GGA-PBE predicts that NaBiS2 (R-3m) (remark: without LO-TO splitting) has a highest Γ-point phonon frequency of 247 1/cm. PBE0@PBE predicts that an ultrathin sheet of ordered GeSe0.5Te0.5 (uniaxially strained in-plane by -2%, normal to a shortest lattice vector) has a calculated minimum vertical band gap of 1.670 eV. GGA-PBE predicts that HfGeSiS6 (P2) has an average distance from the S site to its first coordination shell of 2.236 Å. GW (G0W0@LDA) predicts that tetragonal BaTiO3 (P4mm) has a calculated bandgap of 3.4 eV. When it is measured, the band gap is 3.2 eV (tetragonal).